Calculated properties

the reaction CH2CH(CH2)OH* → CH2C(CH2)OH* + H* on Ir(111) by rev-vdW-DF2 (remark: this method missed its lab check) -> reaction barrier measured from the adsorbed reactant 0.57 eV
elementary step Mo(NH)Cl* → Mo(NH)* + Cl* on β-Mo2N(001) (Mo/N termination) by rev-vdW-DF2 (remark: this method missed its lab check) -> reaction barrier measured from the adsorbed reactant 0.97 eV
the reaction CH3CH2CH3* → CH3CH2CH2* + H* on Ru(10-11) by r2SCAN+rVV10//rev-vdW-DF2 (remark: the same calculation in rev-vdW-DF2 missed its lab check) -> reaction barrier measured from the adsorbed reactant 0.51 eV, transition-state energy relative to the gas-phase reactant -0.10 eV
surface reaction MoOI3_ads → MoOI2_ads + I_ads on single-crystal Mo(321) by RPBE//rev-vdW-DF2 (remark: a pose with a barely broken bond is lower; the barrier may be too low, as DFT didn't follow the whole path) -> reaction barrier measured from the adsorbed reactant 0.03 eV
the reaction SiCl3I* → SiCl2I* + Cl* on Si-terminated C49-TiSi2(021) (axes a < c < b) by optB88-vdW//rev-vdW-DF2 (remark: the same calculation in rev-vdW-DF2 missed its lab check) -> reaction barrier measured from the adsorbed reactant 0.56 eV, transition-state energy relative to the gas-phase reactant 0.01 eV
reaction Rh(EtCp)(cod)* → Rh(cyclo[C(CHCH3)CHCHCHCH])(cod)* + H* on Rh(111) precovered with 1.3 (EtCp) per nm², 1.57 nm² cell, cod: 1,5-cyclooctadiene by optB88-vdW//rev-vdW-DF2 (remark: the same calculation in rev-vdW-DF2 missed its lab check on clean surfaces' barriers) -> reaction barrier measured from the adsorbed reactant 0.60 eV, change in transition-state energy from the clean surface, with both energies relative to the gas 0.26 eV
CH3C* → CH3* + C* on Pt(111) by r2SCAN+rVV10//rev-vdW-DF2 (remark: the same calculation in rev-vdW-DF2 missed its lab check) -> reaction barrier measured from the adsorbed reactant 1.71 eV
elementary step SiHI2* + * → SiI2* + H* on NiSi2(111) with Si termination by optB88-vdW//rev-vdW-DF2 (remark: the same calculation in rev-vdW-DF2 missed its lab check; a reactant or product has no intact minimum) -> reaction barrier measured from the adsorbed reactant 0.70 eV
the reaction CH2NH* → CH2* + NH* on Si-terminated tetragonal WSi2(112) by RPBE//rev-vdW-DF2 -> reaction barrier measured from the adsorbed reactant 1.40 eV, transition-state energy relative to the gas-phase reactant 0.20 eV
*CH2CCCCH2 → *CH2CCCCH + *H on the Co/Si-terminated CoSi2(110) facet by rev-vdW-DF2 (remark: this method missed its lab check) -> reaction barrier measured from the adsorbed reactant 0.60 eV, transition-state energy relative to the gas-phase reactant -2.70 eV
elementary step SiF3CH3* + * → SiF2CH3* + F* on NbSi2(10-12) with Si termination by r2SCAN+rVV10//rev-vdW-DF2 (remark: the same calculation in rev-vdW-DF2 missed its lab check) -> reaction barrier measured from the adsorbed reactant 0.84 eV, transition-state energy relative to the gas-phase reactant 0.52 eV
bond cleavage in CH3CHCH* yielding CH3CCH* + H* on ε-TaN(10-11) terminated by N atoms by rev-vdW-DF2 (remark: this method missed its lab check) -> reaction barrier measured from the adsorbed reactant 0.46 eV
elementary step Al(CH3)Br2* + * → Al(CH3)Br* + Br* on Al3Ta(110) with Al termination by optB88-vdW//rev-vdW-DF2 (remark: the same calculation in rev-vdW-DF2 missed its lab check) -> reaction barrier measured from the adsorbed reactant 0.42 eV, transition-state energy relative to the gas-phase reactant -1.66 eV
CH3N(CH2)CH2CH2N(CH3)CH3* fragmentation step giving CH3N(CH3)CH2CH2NCH3* + CH2* on a NiSi(111) slab with an Ni/Si mixed termination by RPBE//rev-vdW-DF2 -> reaction barrier measured from the adsorbed reactant 0.74 eV
Al–ligand bond scission in adsorbed Al(N(CH3)2)3F yielding surface-bound Al(N(CH3)2)2F and N(CH3)2 fragments on Al/Ir-terminated IrAl(110) by r2SCAN+rVV10//rev-vdW-DF2 (remark: the same calculation in rev-vdW-DF2 missed its lab check) -> reaction barrier measured from the adsorbed reactant 0.58 eV
the reaction AlH(Cp)* → AlH* + (Cp)* on Al-terminated γ-TiAl(110) by rev-vdW-DF2 (remark: this method missed its lab check) -> reaction barrier measured from the adsorbed reactant 0.49 eV
the reaction CH3C* → CH3* + C* on Si-terminated Mo5Si3(110) by RPBE//rev-vdW-DF2 -> reaction barrier measured from the adsorbed reactant 2.60 eV
the reaction Cu(dmap)2* → Cu(CH3N(CH3)CH2C(CH3)O)(dmap)* + H* on Al-terminated θ-CuAl2(001) precovered with 15.9 Al per nm², 1.83 nm² cell, dmap: 1-dimethylamino-2-propoxide by r2SCAN+rVV10//rev-vdW-DF2 (remark: the same calculation in rev-vdW-DF2 missed its lab check on clean surfaces' barriers; an adsorbed state may be short-lived) -> reaction barrier measured from the adsorbed reactant 1.64 eV
the reaction Ni(CH3CH(CH2)CH3)(tmeda)Cl* → Ni(CH3C(CH2)CH3)(tmeda)Cl* + H* on Al/Ni-terminated NiAl(110), tmeda: tetramethylethylenediamine by r2SCAN+rVV10//rev-vdW-DF2 (remark: the same calculation in rev-vdW-DF2 missed its lab check) -> reaction barrier measured from the adsorbed reactant 1.36 eV
the reaction Si3H8* → SiH3SiH2* + SiH3* on Si-terminated MnP-type RhSi(011) (axes b < a < c) by rev-vdW-DF2 (remark: this method missed its lab check; it probably has a faster way to split; only an estimate, as no saddle converged) -> reaction barrier measured from the adsorbed reactant 0.75 eV, transition-state energy relative to the gas-phase reactant -0.36 eV
the reaction SiHOCH(CH2N(CH3)2)(CH3)* → dmap* + SiH* on Ni-terminated δ-Ni2Si(100) (axes b < a < c), dmap: 1-dimethylamino-2-propoxide by r2SCAN+rVV10//rev-vdW-DF2 (remark: the same calculation in rev-vdW-DF2 missed its lab check) -> reaction barrier measured from the adsorbed reactant 0.75 eV
surface reaction BN(ads) → B(ads) + N(ads) on Al/Rh-terminated RhAl(110) by rev-vdW-DF2 (remark: this method missed its lab check) -> reaction barrier measured from the adsorbed reactant 1.79 eV
surface reaction (CH3)3CNH2_ads → (CH3)3CNH_ads + H_ads on single-crystal W(110) by rev-vdW-DF2 (remark: this method missed its lab check) -> reaction barrier measured from the adsorbed reactant 0.78 eV, transition-state energy relative to the gas-phase reactant -0.63 eV
ring-opening reaction of cyclo[C(CHC)CHCHCHCH]* to adsorbed CHCHC(CHC)CHCH over Ni(111) by rev-vdW-DF2 (remark: this method missed its lab check) -> reaction barrier measured from the adsorbed reactant 0.99 eV
the reaction CH3NH2* → CH3* + NH2* on Ru/Si-terminated CsCl-type RuSi(110) by r2SCAN+rVV10//rev-vdW-DF2 (remark: the same calculation in rev-vdW-DF2 missed its lab check) -> reaction barrier measured from the adsorbed reactant 2.56 eV, transition-state energy relative to the gas-phase reactant 1.28 eV
surface step Al(acac)I2(ads) → Al(acac)I(ads) + I(ads) on CoAl(110) (Al/Co termination), acac: acetylacetonate by RPBE//rev-vdW-DF2 (remark: an adsorbate has partly split; the barrier may be far too high, as the path may not begin at the reactant's lowest pose) -> reaction barrier measured from the adsorbed reactant 1.98 eV
dissociation of adsorbed RuF into adsorbed Ru and F on Al-terminated RuAl(100) by RPBE//rev-vdW-DF2 (remark: an earlier saddle may be higher) -> reaction barrier measured from the adsorbed reactant 0.09 eV
surface reaction CH2CCH2_ads → CH2CCH_ads + H_ads on single-crystal Cu(111) by r2SCAN+rVV10//rev-vdW-DF2 (remark: the same calculation in rev-vdW-DF2 missed its lab check) -> reaction barrier measured from the adsorbed reactant 1.02 eV, transition-state energy relative to the gas-phase reactant 0.02 eV
loss of one O atom from adsorbed MoOI3 to the surface, forming MoI3* and O*, on Si-terminated MoSi2(112) in the tetragonal phase by rev-vdW-DF2 (remark: this method missed its lab check; the saddle has no imaginary mode on a rigid slab; further bonds break past the saddle) -> reaction barrier measured from the adsorbed reactant 0.09 eV
reaction cyclo[C(CH2CH3)(Si)CHCHCHCH]* → (EtCp)* + Si* on Si-terminated IrSi(011) (axes b < a < c) by optB88-vdW//rev-vdW-DF2 (remark: the same calculation in rev-vdW-DF2 missed its lab check) -> reaction barrier measured from the adsorbed reactant 0.61 eV
*Hf(NH2)Br → *Hf(NH2) + *Br on the Hf/N-terminated HfN(100) facet by optB88-vdW//rev-vdW-DF2 (remark: the same calculation in rev-vdW-DF2 missed its lab check; the program warned about an electronic state; the top lies below the separated reactants or products) -> reaction barrier measured from the adsorbed reactant 0.92 eV